Simulation summary

reaction Rh(MeCp)(chd)* → Rh(cyclo[C(CH2)CHCHCHCH])(chd)* + H* on Rh(211) precovered with 7.3 CO per nm², 1.78 nm² cell, chd: 1,3-cyclohexadiene; rev-vdW-DF2 (remark: the barrier may be too high, as the path starts above the reactants' lowest state); C-H bond length in the transition state (breaking bond): 1.42 Å; TS imaginary mode frequency with a frozen slab (absolute value): 477 1/cm; Bader charge on the adsorbate in the transition state (net): 0.77 e; zero-point vibrational energy correction to the forward reaction barrier: -0.12 eV
conversion of Ir(acac)3* to co-adsorbed Ir(CH$_{3}$C(O)CC(CH$_{3}$)O)(acac)2* and H* on Ir(211) covered beforehand with 5.5 H per nm², 1.82 nm² cell, acac: acetylacetonate; rev-vdW-DF2; C-H bond length in the transition state (breaking bond): 1.65 Å; TS imaginary mode frequency with a frozen slab (absolute value): 919 1/cm; Bader charge on the adsorbate in the transition state (net): -0.07 e; zero-point vibrational energy correction to the forward reaction barrier: -0.22 eV
reaction Ni(CH2CHCH2)(Cp)* → Ni(CH2CCH2)(Cp)* + H* on Ni-terminated δ-Ni2Si(100) (axes b < a < c) precovered with 5.7 CH3 per nm², slab cell with a surface area of 1.05 nm²; rev-vdW-DF2 (remark: the layer rearranges into a higher form than its reference, and a lower one may exist); C-H bond length in the transition state (breaking bond): 1.76 Å; TS imaginary mode frequency with a frozen slab (absolute value): 792 1/cm; Bader charge on the adsorbate in the transition state (net): -0.23 e; zero-point vibrational energy correction to the forward reaction barrier: -0.16 eV
reaction CH* → C* + H* on Al-terminated γ-TiAl(110) precovered with 15.3 Al per nm², slab cell with a surface area of 1.37 nm²; rev-vdW-DF2; C-H bond length in the transition state (breaking bond): 1.81 Å; TS imaginary mode frequency with a frozen slab (absolute value): 1064 1/cm; Bader charge on the adsorbate in the transition state (net): -2.91 e; zero-point vibrational energy correction to the forward reaction barrier: -0.15 eV
reaction Ru(C6H6)(tmm)* → Ru(cyclo[CCHCHCHCHCH])(tmm)* + H* on Ru(0001) precovered with 10.1 O per nm², 1.59 nm² cell, tmm: trimethylenemethane; rev-vdW-DF2; C-H bond length in the transition state (breaking bond): 1.71 Å; TS imaginary mode frequency with a frozen slab (absolute value): 850 1/cm; Bader charge on the adsorbate in the transition state (net): 0.20 e; zero-point vibrational energy correction to the forward reaction barrier: -0.17 eV
reaction Mo(CH2CHCH2)Cp(CO)2* → Mo(CH2CHCH)Cp(CO)2* + H* on Mo(110) precovered with 9.1 CO per nm², slab cell with a surface area of 1.75 nm²; rev-vdW-DF2; C-H bond length in the transition state (breaking bond): 1.50 Å; TS imaginary mode frequency with a frozen slab (absolute value): 1117 1/cm; Bader charge on the adsorbate in the transition state (net): -2.12 e; zero-point vibrational energy correction to the forward reaction barrier: -0.15 eV
reaction Ti(N(CH3)2)3(Cp)* → Ti(CH3NCH2)(N(CH3)2)2(Cp)* + H* on Si-terminated C54-TiSi2(111) precovered with 3.3 N(CH3)2 per nm², slab cell with a surface area of 1.82 nm²; rev-vdW-DF2 (remark: the surface itself rearranges); C-H bond length in the transition state (breaking bond): 1.93 Å; TS imaginary mode frequency with a frozen slab (absolute value): 54 1/cm; Bader charge on the adsorbate in the transition state (net): -0.32 e; zero-point vibrational energy correction to the forward reaction barrier: -0.12 eV
CHCHCCHC* → CHCHCCC* + H* on Al/Cu-terminated η2-CuAl(001) (axes b < c < a); rev-vdW-DF2; C-H bond length in the transition state (breaking bond): 1.72 Å; TS imaginary mode frequency with a frozen slab (absolute value): 732 1/cm; Bader charge on the adsorbate in the transition state (net): -2.98 e; zero-point vibrational energy correction to the forward reaction barrier: -0.16 eV
splitting of chemisorbed CH$_{3}$CCH into adsorbed CH$_{3}$CC and a hydrogen adatom on Al-terminated Ni$_{2}$Al$_{3}$(10$\bar{1}$1); rev-vdW-DF2; C-H bond length in the transition state (breaking bond): 1.80 Å; TS imaginary mode frequency with a frozen slab (absolute value): 737 1/cm; Bader charge on the adsorbate in the transition state (net): -2.76 e; zero-point vibrational energy correction to the forward reaction barrier: -0.14 eV